| Formula | System | Theory | Remark | Result |
|---|---|---|---|---|
| a-Te₇₄As₂₁Ge₅ | - | r²SCAN with HSE06's shift | a learned potential made the glass; this method failed a lab check: Tauc gap, between like materials | calculated Tauc gap 0.603 eV |
| amorphous Al56Ca44 oxynitride with 14% N | - | r²SCAN with HSE06's shift | a learned potential made the glass | calculated Tauc gap 4.633 eV; refractive index at 633 nm 1.787 |
| amorphous La₂O₃-doped HfO₂ (4.2 mol% La₂O₃) | - | r²SCAN+rVV10 | a learned potential made the glass | density 9.317 g/cm³; Young's modulus 151.402 GPa; mean coordination of the cations 6.668; mean bond length 2.151 Å; formation energy -3.743 eV/atom |
| a-Hf₀.₁₈₁₈Si₀.₁₈₁₈N₀.₁₈₁₈O₀.₄₅₄₅ | substitutional Sn on the Si site, averaged over sites | hybrid DFT (HSE06) | this method missed its lab check in oxides; a learned potential made the glass; only 1 of 6 sites gave a value | vertical level above valence band (charge +1 to 0) 1.58 eV; vertical level below conduction band (charge +1 to 0) 2.59 eV; vertical level above valence band (charge 0 to -1) 3.86 eV; vertical level below conduction band (charge 0 to -1) 0.77 eV |
| Co₆₀Hf₁₉B₁₆Si₅ metallic glass | - | DFT (r2SCAN) | a learned potential made the glass | harmonic heat capacity (500 K) 0.327 J/(g K); harmonic heat capacity (600 K) 0.332 J/(g K) |
| a-In₀.₁₄₂₉Ga₀.₁₄₂₉Zn₀.₁₄₂₉O₀.₅₇₁₄ | O-site vacancy | hybrid DFT (HSE06) | this method missed its lab check; a learned potential made the glass | standard deviation over sites of the vertical level above valence band (charge 0 to +1) 0.43 eV |
| a-HfO₂-TiO₂-ZnO (27 mol% TiO₂ and 6 mol% ZnO, balance HfO₂) | - | r²SCAN+rVV10 | a learned potential made the glass; this method failed its lab check; its conductivities tend to be low | Allen-Feldman thermal conductivity at 300 K 0.843 W/(m K); thermal diffusivity at 300 K 0.329 mm²/s |
| a-Sn₀.₇₂Si₀.₂₈O₂ | - | r²SCAN+rVV10 | a learned potential made the glass | Cahill-Pohl minimum thermal conductivity at 300 K 0.90 W/(m K); Cahill-Pohl minimum thermal conductivity at high temperature 1.0 W/(m K); longitudinal speed of sound 4.88 km/s; transverse speed of sound 2.65 km/s |
| a-Si₀.₆₉Al₀.₃₁O₀.₉₂N₀.₆₁ | - | r²SCAN with HSE06's shift | a learned potential made the glass | calculated Tauc gap 5.512 eV; refractive index at 633 nm 1.762 |
| amorphous Nb57La43 oxide | - | r²SCAN+rVV10 | a learned potential made the glass | harmonic heat capacity (500 K) 0.471 J/(g K); harmonic heat capacity (600 K) 0.486 J/(g K) |
| Zr₅₅Cu₃₀Al₁₀Ni₅ metallic glass | - | DFT (r2SCAN) | a learned potential made the glass | harmonic heat capacity (100 K) 0.224 J/(g K); harmonic heat capacity (150 K) 0.274 J/(g K); harmonic heat capacity (200 K) 0.297 J/(g K); harmonic heat capacity (250 K) 0.309 J/(g K); harmonic heat capacity (300 K) 0.316 J/(g K); harmonic heat capacity (400 K) 0.323 J/(g K) |
| amorphous Sc₂O₃-doped TiO₂ (6.4 mol% Sc₂O₃) | - | r²SCAN+rVV10 | a learned potential made the glass | electronic dielectric constant 5.46; static dielectric constant 29.2 |
| a-Zn₀.₇₁Ga₀.₁₅In₀.₁₄O₁.₁₄₅ | - | r²SCAN+rVV10 | a learned potential made the glass | harmonic heat capacity (500 K) 0.534 J/(g K); harmonic heat capacity (600 K) 0.549 J/(g K) |
| a-ZnO-Ga₂O₃-SnO₂ (26.2 mol% SnO₂ and 19 mol% Ga₂O₃, balance ZnO) | - | r²SCAN+rVV10 | a learned potential made the glass; this method failed its lab check; its conductivities tend to be low | Allen-Feldman thermal conductivity (100 K) 0.464 W/(m K); Allen-Feldman thermal conductivity (150 K) 0.610 W/(m K); Allen-Feldman thermal conductivity (200 K) 0.708 W/(m K); Allen-Feldman thermal conductivity (250 K) 0.776 W/(m K); Allen-Feldman thermal conductivity (400 K) 0.882 W/(m K); Allen-Feldman thermal conductivity (500 K) 0.914 W/(m K) |
| a-Al₀.₆₃Hf₀.₂₅Si₀.₁₂O₀.₈₄N₀.₅₆ | - | r²SCAN+rVV10 | a learned potential made the glass | density 5.130 g/cm³; Young's modulus 169.650 GPa; mean coordination of the cations 4.659; mean bond length 1.916 Å; formation energy -2.490 eV/atom |
| amorphous Al63P30Si7 oxide | - | r²SCAN+rVV10 | a learned potential made the glass | density 2.87 g/cm³ |
| a-Te₆₄Se₃₁Ge₅ | - | r²SCAN+rVV10 | a learned potential made the glass; this method failed its lab check; its conductivities tend to be low | Allen-Feldman thermal conductivity (100 K) 0.131 W/(m K); Allen-Feldman thermal conductivity (150 K) 0.135 W/(m K); Allen-Feldman thermal conductivity (200 K) 0.137 W/(m K); Allen-Feldman thermal conductivity (250 K) 0.138 W/(m K); Allen-Feldman thermal conductivity (400 K) 0.139 W/(m K); Allen-Feldman thermal conductivity (500 K) 0.139 W/(m K) |
| a-Ge₃₈Se₃₃Ga₂₉ | - | r²SCAN+rVV10 | a learned potential made the glass; its conductivities tend to be high | Cahill-Pohl minimum thermal conductivity at 300 K 0.53 W/(m K); Cahill-Pohl minimum thermal conductivity at high temperature 0.56 W/(m K); longitudinal speed of sound 3.89 km/s; transverse speed of sound 2.25 km/s |
| a-Si₀.₅₈N₀.₃H₀.₁₂ (mass density 2.165 g cm⁻³) | - | r²SCAN+rVV10 | a learned potential made the glass | Young's modulus 107.086 GPa; mean coordination 3.597; mean bond length 2.031 Å; formation energy -0.386 eV/atom; pressure -3.884 GPa |
| a-ZnO-Ga₂O₃-SnO₂ (20.7 mol% SnO₂ and 14.9 mol% Ga₂O₃, balance ZnO) | - | r²SCAN+rVV10 | a learned potential made the glass | electronic dielectric constant 4.08; static dielectric constant 14.3 |
| amorphous SnO₂/Al₂O₃-doped ZnO (17 mol% SnO₂ and 6.4 mol% Al₂O₃) | - | r²SCAN with HSE06's shift | a learned potential made the glass | refractive index at 633 nm 1.983 |
| a-Si₀.₄Al₀.₃₁Hf₀.₂₉O₁.₅₁N₀.₂₃ | - | r²SCAN+rVV10 | a learned potential made the glass | harmonic heat capacity (100 K) 0.161 J/(g K); harmonic heat capacity (150 K) 0.254 J/(g K); harmonic heat capacity (200 K) 0.333 J/(g K); harmonic heat capacity (250 K) 0.398 J/(g K); harmonic heat capacity (300 K) 0.449 J/(g K); harmonic heat capacity (400 K) 0.523 J/(g K) |
| a-Bi₂O₃-PbO-BaO (27.4 mol% Bi₂O₃ and 25.5 mol% BaO, balance PbO) | - | r²SCAN+rVV10 | a learned potential made the glass; this method failed its lab check; its conductivities tend to be low | Allen-Feldman thermal conductivity (100 K) 0.211 W/(m K); Allen-Feldman thermal conductivity (150 K) 0.264 W/(m K); Allen-Feldman thermal conductivity (200 K) 0.300 W/(m K); Allen-Feldman thermal conductivity (250 K) 0.325 W/(m K); Allen-Feldman thermal conductivity (400 K) 0.360 W/(m K); Allen-Feldman thermal conductivity (500 K) 0.371 W/(m K) |
| a-SnO₂-ZnO-WO₃ (35 mol% ZnO and 13 mol% WO₃, balance SnO₂) | - | r²SCAN with HSE06's shift | a learned potential made the glass | calculated Tauc gap 3.171 eV; refractive index at 633 nm 2.082 |